Calculated properties

Calculations on a surface Hf atom (bonded to 6 O, and to N of the adsorbate; 1.8 Å below the adsorbate-free surface's top heavy atom) beside intact adsorbed SiH3(NMe2) on hydroxylated (-111) surface of monoclinic HfO2 with 2.3 terminal and 2.3 bridging OH groups per nm² (adsorption density 0.76 nm⁻²) with PBEsol ΔSCF on r2SCAN+rVV10 geometries (remark: its lab check passed, but had no case like this; its calibration, in a metal, may not carry over; less sure for a transition metal in a compound) yield an EB(Hf 4f7/2) (adsorbate-free surface E_vac = 0, calibrated to one experimental line) of 21.07 eV.